{"compound": "SrNiAgGe", "space_group": "P4/nmm", "method": "r²SCAN", "real part of the dielectric function at 633 nm": -6.2, "imaginary dielectric function ε_2(633 nm)": 10}
{"compound": "GeSe₂F₅", "space_group": "C2/m", "method": "r2SCAN+rVV10", "σ_abs/V for a small spherical nanoparticle in water at λ = 400–700 nm [μm²/μm³]": 2.8, "σ_abs/V for a small spherical nanoparticle in water at λ = 700–1350 nm [μm²/μm³]": 6.2}